Relaxed structures from a DFT study of interstitial N near the interface of amorphous HfO2 on amorphous InGaZn4O7

They can include metastable forms and reference structures, such as a clean host or a free molecule. Learned potentials proposed many of the starting structures, and made any amorphous part.

A periodic cell (Ga11Hf40In11NO157Zn44, charge +1), relaxed in r2SCAN:
264
Lattice="11 0 0 0 11 0 0 0 26.5684" pbc="T T T"
O 4.411 8.606 0.136
O 7.025 8.678 0.479
O 2.943 6.46 0.607
O 0.008 7.181 0.625
In 1.504 2.532 0.834
O 9.723 9.537 0.967
Zn 0.166 10.819 1.125
Zn 5.959 1.685 1.307
O 1.257 4.483 1.438
O 6.096 5.386 1.418
Zn 7.321 6.822 1.437
Zn 2.835 8.341 1.395
O 1.878 9.967 1.467
O 5.293 10.769 1.513
In 7.893 10.431 1.568
Zn 4.344 5.985 1.946
Zn 3.385 0.055 2.039
O 10.902 1.593 2.047
Zn 10.214 7.928 2.254
O 7.846 1.349 2.353
O 2.676 1.824 2.429
O 5.488 2.961 2.657
O 8.893 4.072 2.728
Ga 9.324 2.307 2.816
Zn 6.916 4.174 2.78
O 8.467 7.253 2.866
O 4.166 7.726 2.874
Zn 5.299 9.2 2.883
Zn 1.462 5.122 3.201
O 7.026 9.862 3.532
O 3.463 5.339 3.601
Zn 1.032 1.801 3.708
In 3.771 3.164 3.731
O 0.134 6.467 3.692
O 10.302 9.144 3.954
O 4.078 10.534 3.964
In 9.049 5.669 4.181
Zn 5.872 0.357 4.361
O 1.741 3.483 4.421
O 9.999 1.835 4.55
O 7.082 4.858 4.646
O 2.221 8.338 4.596
Zn 8.256 8.738 4.58
Ga 3.589 6.948 4.663
Ga 0.444 7.916 4.803
Zn 10.209 10.913 4.758
O 1.351 0.286 5.083
O 5.019 2.058 5.101
Ga 2.803 10.011 5.154
Zn 6.38 3.349 5.551
O 8.292 7.174 5.708
O 5.086 7.387 5.653
Zn 1.078 4.663 5.9
O 10.075 4.933 5.894
Zn 9.603 3.036 6.142
Zn 6.535 6.139 6.124
O 8.906 10.318 6.087
O 2.439 6.072 6.22
O 6.066 10.828 6.326
Ga 1.225 1.348 6.636
O 0.132 7.895 6.604
O 7.806 2.389 6.733
Zn 5.394 8.967 6.739
Zn 4.716 1.237 6.813
Ga 7.733 0.472 6.94
O 0.518 2.998 6.927
O 5.374 4.516 6.909
O 3.363 9.515 6.876
O 2.88 1.127 7.414
In 9.484 6.56 7.364
Zn 10.263 9.547 7.402
Zn 3.721 5.278 7.512
Zn 1.999 7.65 7.578
O 0.069 0.338 7.668
O 7.654 5.51 7.998
O 6.364 8.331 8.337
O 5.262 2.006 8.517
In 6.597 3.653 8.457
Ga 2.698 10.465 8.472
O 7.72 0.254 8.748
Zn 0.667 3.881 8.73
O 10.734 5.574 8.741
O 3.487 6.911 8.831
O 9.428 8.383 8.761
O 1.439 9.134 8.792
O 2.632 4.153 8.888
Zn 3.338 2.361 9.216
Ga 0.246 0.931 9.424
Zn 4.66 8.358 9.452
In 6.764 6.46 9.627
O 4.214 10.252 9.601
Zn 5.765 0.552 9.669
O 2.049 0.785 9.826
O 10.675 2.601 9.801
In 7.734 9.341 9.806
O 5.36 4.901 10.037
In 10.978 8.959 10.342
Zn 8.301 1.357 10.431
O 7.386 3.12 10.424
O 10.112 10.89 10.378
In 3.303 5.527 10.459
Ga 10.317 5.925 10.475
O 8.464 6.128 10.885
O 6.078 8.009 10.853
O 4.103 2.098 11.039
O 0.588 7.115 11.058
O 6.941 10.987 11.107
Zn 5.595 3.365 11.39
O 8.972 8.867 11.503
In 3.332 10.994 11.54
Zn 8.444 4.275 11.646
O 10.445 4.554 11.721
Zn 10.782 2.627 11.766
O 1.589 9.793 11.907
O 2.309 4.605 12.077
O 3.732 6.914 12.076
Zn 2.086 7.962 12.193
O 9.098 1.609 12.305
Zn 9.413 10.635 12.255
Zn 2.763 2.677 12.388
Zn 8.331 7.393 12.561
Ga 5.185 7.963 12.579
O 4.73 9.751 12.573
O 1.044 1.817 12.94
Zn 6.384 10.801 12.956
Zn 0.575 5.453 13.08
O 5.161 4.031 13.182
O 6.57 7.043 13.414
O 3.737 0.942 13.464
O 8.191 4.116 13.562
Zn 3.491 5.124 13.627
Zn 1.046 10.865 13.688
O 6.548 1.633 13.786
O 1.4 7.118 13.783
Ga 8.282 2.286 13.88
O 9.564 6.662 13.898
O 10.216 9.973 13.879
Zn 6.501 5.106 13.988
O 7.192 9.607 14.281
O 2.964 3.211 14.377
Zn 10.754 8.126 14.353
O 10.932 4.264 14.615
Zn 4.08 10.265 14.601
Hf 4.814 2.254 14.685
O 4.529 8.219 14.716
O 2.187 9.715 14.866
Hf 1.139 2.692 14.961
O 9.324 1.539 15.199
Hf 9.287 5.243 15.349
O 3.128 5.76 15.442
Hf 2.584 7.711 15.43
Hf 8.763 10.355 15.382
Hf 6.533 7.872 15.519
O 0.993 0.854 15.57
O 7.286 5.921 15.612
O 4.763 0.705 16.025
O 5.116 3.771 16.074
O 8.475 8.376 16.14
O 8.151 3.758 16.218
O 0.652 7.931 16.173
O 7.533 0.48 16.553
O 10.271 10.009 16.621
O 1.827 3.33 16.763
Hf 1.329 10.293 16.859
O 5.417 6.605 17.011
O 5.889 9.137 16.997
Hf 3.405 4.621 17.13
O 9.809 6.036 17.126
O 2.917 8.798 17.18
Hf 8.713 2.095 17.26
Hf 6.617 4.765 17.397
Hf 10.103 8.056 17.48
Hf 5.848 0.109 17.657
O 1.958 0.732 18.05
O 10.226 3.511 17.965
Hf 4.498 7.965 18.16
O 10.166 1.045 18.293
O 2.965 6.253 18.289
O 7.291 2.972 18.412
Hf 0.922 2.339 18.482
O 4.929 4.347 18.527
O 0.363 9.405 18.639
O 7.717 5.911 18.801
O 4.743 9.904 18.948
O 7.529 0.415 19.028
O 8.764 8.707 18.968
O 2.427 3.788 19.101
O 5.048 1.525 19.166
Hf 9.646 5.114 19.16
O 0.238 6.859 19.313
Hf 9.362 10.681 19.591
O 5.61 7.417 19.825
Hf 1.843 5.663 20.005
Hf 4.208 3.229 20.068
Hf 7.667 7.597 20.235
Hf 7.274 2.076 20.402
O 8.735 3.699 20.443
O 0.17 4.458 20.385
Hf 1.051 8.774 20.373
Hf 4.333 0.006 20.52
O 0.722 1.897 20.462
O 2.388 10.311 20.581
O 2.704 7.549 20.659
O 9.06 1.222 20.9
O 9.038 6.396 21.001
O 5.896 3.502 21.112
O 10.871 10.35 21.058
O 3.356 1.687 21.232
O 3.442 4.941 21.229
O 8.339 9.571 21.338
O 6.153 0.536 21.386
Hf 10.229 2.863 21.499
Hf 4.648 7.389 21.652
O 4.707 9.442 21.804
Hf 1.598 0.712 21.876
O 6.73 7.958 22.138
O 10.944 8.061 22.114
O 1.22 5.92 22.34
Hf 6.568 10.021 22.601
O 7.608 2.461 22.724
O 5.647 5.923 22.676
O 1.464 3.14 22.832
Hf 9.968 6.159 22.771
Hf 9.868 9.893 22.815
O 10.801 1.1 22.968
Hf 6.395 4.09 23.034
O 10.143 4.096 23.119
Hf 2.689 4.6 23.094
O 1.638 9.747 23.053
O 3.531 7.351 23.351
Hf 1.54 7.709 23.461
O 4.465 3.524 23.631
O 8.083 5.468 23.59
O 8.952 7.966 23.724
O 8.197 10.735 23.675
O 2.36 1.005 23.832
Hf 7.006 7.158 24.108
O 5.617 0.653 24.254
O 5.778 8.926 24.35
Hf 0.417 2.431 24.523
Hf 7.66 1.481 24.584
O 0.004 6.764 24.616
O 2.423 5.707 24.805
O 10.735 9.72 24.763
Hf 3.991 1.931 24.856
Zn 9.028 4.096 24.88
O 7.054 3.509 25.029
Hf 1.797 10.438 25.025
O 9.449 2.092 25.083
O 5.613 6.139 25.329
O 2.132 8.437 25.307
Hf 3.901 7.177 25.432
O 2.284 3.003 25.505
O 10.884 4.145 25.694
Hf 9.909 8.21 25.754
O 3.594 0.082 25.869
N 7.761 8.251 25.92
Hf 5.44 10.207 25.951
O 0.772 0.915 26.071
O 8.248 6.858 26.17
Zn 5.826 4.371 26.297
O 7.149 0.398 26.351
Hf 1.049 5.66 26.357
O 4.931 2.623 26.467

A periodic cell (Ga11Hf40In11NO157Zn44, charge +1), relaxed in r2SCAN:
264
Lattice="11 0 0 0 11 0 0 0 26.5684" pbc="T T T"
O 7.505 8.815 0.133
O 4.732 8.496 0.272
O 2.905 6.607 0.59
O 10.928 7.268 0.583
In 1.571 2.597 0.8
Zn 7.367 6.891 0.995
Zn 0.153 10.917 1.049
O 9.78 9.618 1.07
Zn 6.083 1.715 1.279
O 6.187 5.338 1.347
N 5.351 7.957 1.288
O 1.911 10.045 1.319
O 1.343 4.559 1.39
O 5.408 10.794 1.44
Zn 2.442 8.282 1.472
In 7.878 10.373 1.589
Zn 3.481 0.073 1.899
Zn 4.447 6.09 1.891
O 10.976 1.667 2.018
Zn 10.14 7.99 2.262
O 7.913 1.301 2.376
O 2.75 1.839 2.366
O 8.42 7.175 2.648
O 5.597 2.913 2.691
O 8.949 4.06 2.711
Zn 6.979 4.217 2.71
Ga 9.37 2.302 2.788
O 3.9 7.873 2.843
Zn 5.347 9.197 2.919
Zn 1.513 5.166 3.162
O 3.553 5.387 3.533
O 0.175 6.516 3.644
O 7.039 9.9 3.599
Zn 1.102 1.82 3.665
In 3.828 3.197 3.66
O 4.104 10.572 3.893
O 10.271 9.154 3.997
In 9.035 5.728 4.073
Zn 5.882 0.435 4.322
O 1.79 3.527 4.354
O 10.046 1.849 4.533
O 7.097 4.874 4.606
O 2.208 8.373 4.64
Ga 3.545 6.94 4.688
Zn 8.242 8.853 4.702
Zn 10.223 10.944 4.743
Ga 0.432 7.932 4.805
O 1.389 0.326 5.054
O 4.994 2.096 5.106
Ga 2.844 10.057 5.108
Zn 6.377 3.375 5.497
O 5.097 7.449 5.548
O 8.288 7.197 5.656
Zn 1.067 4.672 5.83
O 10.072 4.974 5.812
Zn 6.522 6.165 6.037
Zn 9.596 3.08 6.069
O 8.921 10.351 6.102
O 2.454 6.07 6.182
O 6.078 10.868 6.303
Ga 1.228 1.378 6.609
O 0.128 7.882 6.608
O 7.811 2.424 6.71
Zn 5.401 9.003 6.698
Zn 4.706 1.247 6.802
O 3.412 9.599 6.839
Ga 7.732 0.512 6.932
O 0.519 3.032 6.882
O 5.39 4.566 6.877
In 9.476 6.553 7.318
O 2.87 1.177 7.422
Zn 10.284 9.56 7.404
Zn 3.724 5.267 7.503
O 0.082 0.36 7.646
Zn 1.958 7.623 7.594
O 7.676 5.514 7.98
O 6.358 8.34 8.297
In 6.614 3.663 8.412
Ga 2.702 10.485 8.442
O 5.267 2.028 8.501
O 7.716 0.277 8.739
Zn 0.666 3.892 8.691
O 10.737 5.587 8.71
O 9.422 8.395 8.743
O 3.466 6.916 8.803
O 1.436 9.153 8.755
O 2.632 4.166 8.871
Zn 3.332 2.368 9.202
Ga 0.25 0.94 9.408
Zn 4.656 8.362 9.406
In 6.77 6.466 9.592
O 4.212 10.256 9.582
Zn 5.756 0.568 9.654
O 2.048 0.777 9.822
O 10.701 2.615 9.789
In 7.731 9.354 9.782
O 5.356 4.916 10.008
In 10.976 8.968 10.323
Zn 8.286 1.362 10.425
O 7.383 3.131 10.402
In 3.299 5.529 10.445
Ga 10.316 5.926 10.448
O 10.114 10.9 10.361
O 6.076 8.015 10.816
O 8.464 6.135 10.863
O 4.092 2.1 11.024
O 0.592 7.119 11.018
O 6.928 10.989 11.095
Zn 5.584 3.372 11.351
O 8.967 8.88 11.489
In 3.327 10.984 11.519
Zn 8.44 4.282 11.626
O 10.441 4.561 11.706
Zn 10.786 2.632 11.754
O 1.578 9.791 11.897
O 3.727 6.921 12.048
O 2.305 4.596 12.068
Zn 2.075 7.957 12.171
Zn 9.427 10.639 12.246
O 9.098 1.609 12.288
Zn 2.752 2.662 12.389
Zn 8.322 7.399 12.534
Ga 5.188 7.96 12.54
O 4.724 9.745 12.566
Zn 6.389 10.786 12.947
O 1.023 1.814 12.958
Zn 0.57 5.441 13.074
O 5.143 4.015 13.153
O 3.717 0.937 13.444
O 6.561 7.042 13.39
O 8.18 4.108 13.544
Zn 3.481 5.097 13.62
Zn 1.041 10.864 13.689
O 6.545 1.619 13.782
O 1.39 7.115 13.762
Ga 8.277 2.276 13.861
Zn 6.48 5.102 13.945
O 9.558 6.663 13.863
O 10.207 9.972 13.884
Zn 10.747 8.12 14.339
O 7.168 9.597 14.295
O 2.945 3.196 14.389
O 10.925 4.26 14.622
Zn 4.078 10.259 14.59
Hf 4.805 2.23 14.675
O 4.524 8.212 14.713
O 2.18 9.717 14.859
Hf 1.125 2.679 14.98
O 9.319 1.528 15.185
Hf 9.265 5.252 15.314
O 3.099 5.751 15.424
Hf 2.583 7.713 15.404
Hf 8.753 10.314 15.396
Hf 6.508 7.853 15.525
O 0.985 0.843 15.605
O 7.244 5.896 15.587
O 4.763 0.681 16.013
O 5.085 3.763 16.031
O 8.47 8.339 16.121
O 8.175 3.757 16.212
O 0.649 7.926 16.156
O 7.539 0.452 16.565
O 10.263 9.979 16.653
O 1.82 3.29 16.804
Hf 1.316 10.258 16.868
O 5.365 6.569 17.007
O 5.876 9.095 17.034
Hf 3.362 4.623 17.105
O 9.787 6.01 17.093
Hf 8.726 2.074 17.217
O 2.907 8.771 17.165
Hf 6.579 4.718 17.352
Hf 10.114 8.003 17.486
Hf 5.832 0.062 17.672
O 1.926 0.671 18.111
O 10.235 3.499 18.058
Hf 4.455 7.921 18.186
O 10.125 1.012 18.311
O 7.23 2.859 18.322
O 2.943 6.221 18.309
Hf 0.883 2.281 18.523
O 4.863 4.272 18.485
O 7.663 5.826 18.722
O 0.386 9.329 18.675
O 8.754 8.669 18.929
O 7.453 0.269 19.038
O 4.681 9.886 18.978
O 5.074 1.492 19.216
O 2.28 3.798 19.203
Hf 9.553 5.114 19.157
O 0.197 6.74 19.251
Hf 9.32 10.61 19.602
O 5.578 7.383 19.84
Hf 1.805 5.68 20.047
Hf 4.15 3.231 20.066
Hf 7.177 1.995 20.301
Hf 7.626 7.656 20.255
O 8.62 3.642 20.383
Hf 1.049 8.824 20.446
O 0.575 1.987 20.526
O 2.693 7.554 20.61
Hf 4.332 10.984 20.575
O 2.368 10.322 20.699
O 10.905 4.654 20.765
O 8.944 1.138 20.862
O 8.969 6.403 20.881
O 5.869 3.442 21.083
O 10.817 10.354 21.095
O 3.3 1.693 21.163
O 3.48 4.937 21.226
O 8.311 9.507 21.318
O 6.144 0.512 21.446
Hf 9.97 2.76 21.58
Hf 4.641 7.385 21.686
Hf 1.548 0.788 21.907
O 4.728 9.424 21.862
O 6.703 7.907 22.138
O 10.862 7.959 22.103
O 1.338 5.926 22.362
Hf 10.165 5.87 22.43
Hf 6.648 9.982 22.641
O 7.818 2.544 22.664
O 5.6 5.898 22.762
O 1.603 3.1 22.887
Hf 6.491 4.089 22.929
O 10.79 1.131 23.04
Hf 9.929 9.875 22.96
Hf 2.811 4.561 23.125
O 1.351 9.736 23.095
O 10.195 3.958 23.259
O 8.162 5.521 23.266
O 3.45 7.347 23.334
Hf 1.403 7.692 23.541
O 4.558 3.458 23.6
O 8.266 10.896 23.588
O 2.546 0.83 23.75
O 8.675 8.341 23.944
Hf 7.058 7.039 24.106
O 5.725 0.62 24.248
O 5.845 8.838 24.431
Hf 0.346 2.564 24.547
Hf 7.783 1.601 24.589
O 10.897 6.745 24.552
Hf 4.039 1.878 24.825
O 2.434 5.686 24.844
O 7.132 3.63 24.93
O 10.71 9.622 24.925
Zn 8.995 4.577 25.085
Hf 1.821 10.454 25.062
O 9.493 2.119 25.242
Hf 3.873 7.126 25.349
O 2.263 8.482 25.314
O 2.334 2.963 25.441
O 5.586 6.146 25.358
O 10.88 4.21 25.772
O 8.342 6.444 25.812
Hf 9.535 8.234 25.863
Hf 5.694 10.293 25.897
O 3.722 10.991 25.858
O 0.833 0.966 26.036
O 7.249 0.558 26.345
Zn 5.867 4.341 26.265
O 5.008 2.59 26.417
Hf 0.987 5.763 26.353

A periodic cell (Ga11Hf40In11NO157Zn44, charge +1), relaxed in r2SCAN:
264
Lattice="11 0 0 0 11 0 0 0 26.5684" pbc="T T T"
N 5.269 7.187 0.203
O 10.75 7.047 0.559
O 2.6 6.588 0.838
O 9.76 9.499 0.843
In 1.525 2.413 0.872
O 6.88 9.072 0.879
Zn 7.318 7.11 1.097
Zn 0.224 10.723 1.086
O 6.353 5.319 1.351
Zn 5.921 1.685 1.458
O 1.181 4.351 1.523
O 5.154 10.903 1.475
O 1.898 9.914 1.6
In 8.085 10.564 1.578
Zn 4.605 6.044 1.944
Zn 2.673 8.249 1.889
O 10.927 1.496 2.062
Zn 3.368 0.024 2.189
Zn 10.096 7.939 2.184
O 7.878 1.459 2.337
O 2.689 1.828 2.504
Zn 5.628 9.164 2.499
O 5.487 3.116 2.628
O 9.018 4.098 2.73
Ga 9.403 2.336 2.813
Zn 7.044 4.199 2.777
O 8.377 7.248 2.794
O 4.345 7.788 2.872
Zn 1.534 5.154 3.202
O 3.536 5.399 3.529
O 0.159 6.493 3.623
O 7.1 9.987 3.585
Zn 1.059 1.821 3.749
In 3.805 3.196 3.751
O 10.289 9.157 3.894
O 4.056 10.552 4.026
In 9.085 5.718 4.127
Zn 5.84 0.241 4.415
O 1.798 3.522 4.447
O 2.246 8.326 4.443
Zn 8.225 8.712 4.496
O 10.044 1.857 4.554
Ga 3.669 6.966 4.64
O 7.16 4.841 4.659
Ga 0.449 7.94 4.736
Zn 10.193 10.916 4.736
O 1.319 0.26 5.098
O 5.069 2.045 5.07
Ga 2.783 9.992 5.154
Zn 6.419 3.333 5.516
O 8.329 7.195 5.673
O 5.117 7.359 5.7
Zn 1.103 4.691 5.901
O 10.111 4.971 5.868
Zn 9.616 3.076 6.12
Zn 6.588 6.12 6.115
O 8.931 10.353 6.103
O 2.478 6.1 6.189
O 6.053 10.826 6.403
O 0.175 7.936 6.548
Ga 1.22 1.345 6.636
O 7.827 2.403 6.744
Zn 5.409 8.965 6.73
Zn 4.718 1.282 6.796
Ga 7.745 0.485 6.942
O 0.53 3.006 6.92
O 5.385 4.495 6.884
O 3.307 9.436 6.868
In 9.516 6.58 7.329
O 2.888 1.098 7.39
Zn 10.276 9.559 7.375
Zn 3.751 5.3 7.489
Zn 2.047 7.69 7.532
O 0.096 0.336 7.693
O 7.666 5.526 7.965
O 6.382 8.337 8.338
In 6.612 3.656 8.431
O 5.258 2.021 8.519
Ga 2.689 10.462 8.46
Zn 0.677 3.895 8.715
O 10.732 5.583 8.732
O 9.446 8.39 8.74
O 7.733 0.272 8.755
O 3.505 6.914 8.822
O 1.454 9.121 8.813
O 2.642 4.164 8.871
Zn 3.342 2.371 9.209
Ga 0.254 0.947 9.435
Zn 4.663 8.366 9.437
Zn 5.771 0.542 9.631
In 6.763 6.469 9.595
O 4.215 10.257 9.582
O 2.061 0.797 9.819
O 10.697 2.621 9.808
In 7.743 9.35 9.788
O 5.362 4.915 10.022
In 10.975 8.965 10.325
Zn 8.284 1.371 10.425
O 7.383 3.137 10.413
In 3.304 5.533 10.444
O 10.123 10.901 10.384
Ga 10.308 5.934 10.462
O 6.075 8.013 10.843
O 8.453 6.142 10.868
O 4.084 2.12 11.044
O 0.568 7.125 11.07
O 6.929 10.993 11.099
Zn 5.584 3.378 11.367
In 3.329 0.011 11.522
O 8.962 8.88 11.491
Zn 8.43 4.293 11.635
O 10.428 4.574 11.724
Zn 10.776 2.649 11.768
O 1.587 9.816 11.916
O 2.294 4.622 12.07
O 3.722 6.918 12.077
Zn 2.082 7.98 12.175
Zn 9.409 10.651 12.236
O 9.086 1.628 12.291
Zn 2.746 2.696 12.39
Zn 8.305 7.404 12.536
Ga 5.179 7.976 12.546
O 4.707 9.76 12.568
Zn 6.365 10.812 12.939
O 1.023 1.848 12.969
Zn 0.565 5.48 13.068
O 5.138 4.041 13.164
O 6.547 7.058 13.408
O 3.713 0.96 13.46
O 8.175 4.136 13.558
Zn 3.479 5.148 13.617
Zn 1.037 10.898 13.684
O 6.53 1.645 13.776
O 1.39 7.148 13.773
Ga 8.261 2.302 13.854
O 9.547 6.687 13.874
O 10.2 10.003 13.869
Zn 6.474 5.12 13.964
Zn 10.739 8.153 14.315
O 7.139 9.616 14.28
O 2.95 3.236 14.387
O 10.925 4.299 14.634
Zn 4.069 10.288 14.595
Hf 4.797 2.263 14.679
O 4.504 8.243 14.726
O 2.169 9.761 14.883
Hf 1.134 2.728 14.981
O 9.292 1.553 15.181
Hf 9.265 5.28 15.33
O 3.091 5.788 15.441
Hf 2.567 7.748 15.419
Hf 8.725 10.361 15.355
Hf 6.491 7.877 15.516
O 0.959 0.898 15.604
O 7.243 5.924 15.606
O 4.748 0.715 16.023
O 5.09 3.799 16.043
O 0.627 7.973 16.147
O 8.453 8.373 16.093
O 8.174 3.785 16.225
O 7.509 0.485 16.538
O 10.223 10.035 16.611
O 1.832 3.348 16.811
Hf 1.286 10.304 16.854
O 5.346 6.578 17.019
O 5.864 9.115 17.018
Hf 3.374 4.68 17.133
O 9.786 6.048 17.12
Hf 8.707 2.089 17.217
O 2.884 8.794 17.201
Hf 6.572 4.734 17.357
Hf 10.067 8.062 17.441
Hf 5.825 0.084 17.661
O 10.231 3.537 18.049
O 1.926 0.716 18.08
Hf 4.449 7.933 18.196
O 10.131 1.057 18.293
O 7.222 2.899 18.329
O 2.952 6.259 18.356
Hf 0.893 2.327 18.495
O 4.867 4.287 18.508
O 0.299 9.404 18.621
O 7.65 5.87 18.746
O 8.708 8.679 18.896
O 7.471 0.329 18.998
O 4.754 9.874 19.002
O 5.064 1.508 19.218
O 2.294 3.82 19.236
Hf 9.551 5.128 19.165
O 0.265 6.849 19.317
Hf 9.324 10.622 19.544
O 5.519 7.349 19.879
Hf 4.156 3.252 20.091
Hf 1.805 5.686 20.108
Hf 7.596 7.63 20.21
Hf 7.18 2.02 20.307
Hf 1.038 8.791 20.347
O 8.626 3.65 20.37
O 0.613 2.012 20.502
O 2.38 10.326 20.538
Hf 4.338 10.979 20.568
O 10.915 4.675 20.715
O 2.678 7.574 20.726
O 8.948 1.135 20.85
O 8.938 6.404 20.917
O 10.854 10.367 21.015
O 5.872 3.472 21.115
O 3.316 1.684 21.187
O 3.546 5.014 21.239
O 8.313 9.524 21.261
O 6.136 0.54 21.43
Hf 10 2.753 21.542
Hf 4.63 7.378 21.746
Hf 1.566 0.733 21.813
O 4.679 9.425 21.93
O 10.898 8 22.004
O 6.684 7.931 22.091
O 1.316 5.916 22.346
Hf 10.151 5.893 22.464
Hf 6.656 10.003 22.609
O 7.809 2.566 22.681
Hf 9.883 9.894 22.808
O 10.827 1.134 22.94
O 5.659 5.938 22.931
O 1.683 3.234 22.961
Hf 6.479 4.087 22.984
O 1.612 9.729 22.952
O 10.254 3.94 23.184
Hf 2.878 4.684 23.173
O 8.228 5.486 23.428
O 3.413 7.111 23.424
Hf 1.434 7.739 23.397
O 8.28 10.898 23.524
O 4.564 3.491 23.664
O 8.837 8.262 23.721
O 2.381 0.974 23.753
Hf 7.123 7.15 24.075
O 5.724 0.675 24.253
O 6.253 9.035 24.44
Hf 0.49 2.451 24.495
O 10.911 6.736 24.454
Hf 7.74 1.519 24.585
O 10.784 9.644 24.677
Hf 4.038 1.85 24.832
Zn 9.076 4.145 24.862
O 7.109 3.604 24.987
O 2.327 5.454 25.03
Hf 1.839 10.433 24.955
O 9.516 2.076 25.08
O 2.083 8.411 25.27
O 5.529 6.548 25.443
O 2.34 2.822 25.596
Hf 3.502 7.017 25.594
Hf 9.814 8.108 25.618
O 10.861 4.061 25.735
O 3.686 10.903 25.715
O 8.15 7.016 25.877
Hf 5.673 10.256 25.994
O 0.805 0.809 26.052
O 7.301 0.497 26.332
O 5.017 2.494 26.442
Zn 6.03 4.12 26.5
Hf 0.887 5.548 26.527
O 4.628 8.469 26.532
